Computed values

PBEsol ΔSCF on r2SCAN+rVV10 geometries gives a Hf atom (bonded to 3 N and 5 C, and to 2 O of the surface) of intact adsorbed HfCp(NMe2)3 on bare monoclinic HfO2(-111) (coverage 0.76 per nm²) (remark: its lab check passed, but had no case like this; less sure for a transition metal in a compound) a core-level Hf 4f7/2 binding-energy shift (relative to the substrate's own line) of -0.39 eV.